Computed values

formula	symmetry	method	polycrystalline shear modulus in the Voigt-Reuss-Hill approximation [GPa]	isotropic Young's modulus in the Voigt–Reuss–Hill (VRH) scheme [GPa]	elastic stiffness c11 [GPa]	elastic stiffness c12 [GPa]	elastic stiffness c13 [GPa]	elastic stiffness c33 [GPa]
rhombohedral CsRbS (cesium rubidium sulfide)	R-3m	PET-OMAD-S (machine-learned potential)	5.93	15.81	22.39	11.71	12.71	22.65